DFT results

Ge, pair made of a C substitutional and a monovacancy, at the measured lattice, charge -3, spin 1/2, about Cs symmetry, nucleus: Ge with 4 Ge at 2.45 to 2.46 Å, 5.81 Å from the atom with the most spin by HSE06 hybrid DFT (remark: the isotropic part lacks core polarization) => isotropic ⁷³Ge hyperfine coupling a -2.23 MHz, axial ⁷³Ge hyperfine coupling b (A∥ = a + 2b) -0.79 MHz
alpha-quartz GeO₂ (P3₁21, trigonal), pair made of a F dopant on an O site and a Ge monovacancy, charge 0, spin 1/2, about C1 symmetry, nucleus: Ge with 4 O at 1.74 to 1.77 Å, 1.77 Å from the atom with the most spin by r²SCAN on HSE06 geometries (remark: the isotropic part lacks core polarization) => isotropic ⁷³Ge hyperfine coupling a 26.1 MHz, axial ⁷³Ge hyperfine coupling b (A∥ = a + 2b) -0.59 MHz
monoclinic ZrO2 (P21/c), Ge on Zr's site next to Hf on Zr's site, charge +1, spin 1/2, about C1 symmetry, nucleus: Ge with 6 O at 1.85 to 2.15 Å, part of the defect, 2.88 Å from the atom with the most spin by PBEsol on HSE06 geometries (remark: the isotropic part lacks core polarization) => isotropic ⁷³Ge hyperfine coupling a 0.58 MHz, axial ⁷³Ge hyperfine coupling b (A∥ = a + 2b) -0.09 MHz
zinc-blende SiGe (F-43m), Sn on Ge's site next to a vacancy of Si, an ordered alloy, charge -1, spin 1/2, about Cs symmetry, nucleus: Ge with 3 Si at 2.39 to 2.45 Å and 1 Sn at 3.02 Å, with the most spin, mean of 2 alike by PBEsol on HSE06 geometries (remark: sensitive to the k-mesh; the isotropic part lacks core polarization) => isotropic ⁷³Ge hyperfine coupling a -60.0 MHz, axial ⁷³Ge hyperfine coupling b (A∥ = a + 2b) -5.72 MHz
wurtzite AlN (P63mc), Ge on Al's site next to a vacancy of Al, charge +1, spin 3/2, about Cs symmetry, nucleus: Ge with 4 N at 1.81 to 1.89 Å, part of the defect, 3.75 Å from the atom with the most spin by HSE06 hybrid DFT (remark: the isotropic part lacks core polarization) => isotropic ⁷³Ge hyperfine coupling a 1.26 MHz, axial ⁷³Ge hyperfine coupling b (A∥ = a + 2b) -0.03 MHz